Compound	Space group	Method	ε′(633 nm)	Imaginary permittivity ε″ at 633 nm
Ga3 Rh1 Sc3 Si2	P-62m, No. 189	r²SCAN	10	21
As1 Rh3 Y1	I4mm, No. 107	r²SCAN	-1.4	22
hexagonal tungsten carbide	-	r²SCAN	19	10
Zr6NbAl5	P2/m	r²SCAN	-1.3	26
Sc6GeS4	Cmcm	r²SCAN	-4.7	7.7
Ni7 P4 Pr2	Pmn2_1, No. 31	r²SCAN	0.39	16
ScZrTe3	C2/m	r2SCAN+rVV10	9.2	12
H4 K3 Pd2	Cmcm, No. 63	r²SCAN	1.2	1.2
As1 N2 Np2	P-3m1, No. 164	r²SCAN	13	16
Hf1 S1 Si1	P4/nmm, No. 129	r²SCAN	8.4	12
Pd5AgAu6	Cmmm	r²SCAN	-6.5	16
Se1 Sn3 Zr5	P6_3/mcm, No. 193	r²SCAN	3.8	19
Cr3Si-type Nb3Sb	-	r²SCAN	5.8	27
Ba2 Nb1 O6 Ti1	Fm-3m, No. 225	r2SCAN+U	2.2	0.20
Ca1 Ir2 La2	P4/mbm, No. 127	r²SCAN	0.73	23
Hf2CuSi2	C2/m	r²SCAN	5.1	19
Br6 Co1 K2	R-3m, No. 166	r2SCAN+U+rVV10	2.1	0.59
Co1 O6 Re1 Sr2	R-3, No. 148	r2SCAN+U	6.9	2.5
Ag1 Ba2 Sn4 Zn3	P-4m2, No. 115	r²SCAN	3.6	19
Ga2 Ni3 Y1	Cmmm, No. 65	r²SCAN	-6.3	13
P1 Sc5 Se5	C2/m, No. 12	r²SCAN	5.4	2.5
Co1 Cr1 Ga2 Ir2 Ti2	P-4m2, No. 115	r²SCAN	18	19
Hf2 Nb2 Zn1	I4/mmm, No. 139	r²SCAN	-0.34	24
Mn3GaC	Pm-3m	r²SCAN	1.3	20
Ag1 Cu3	Pmmm, No. 47	r²SCAN	-11	6.3
In2GaSn	Fm-3m	r²SCAN	-50	21
Cu1 Pd1 Ti4	P4/mmm, No. 123	r²SCAN	-3.6	33
Sc2ZrGaC	P4/mmm	r²SCAN	17	20
Ca1 Mg8 Ni4	I4/mmm, No. 139	r²SCAN	-3.3	17
MgAgIn14	P4/mmm	r²SCAN	-42	15
Li5 Sn2	R-3m, No. 166	r²SCAN	7.2	12
Ca2Au4Zn3Sn	P-4m2	r²SCAN	-15	17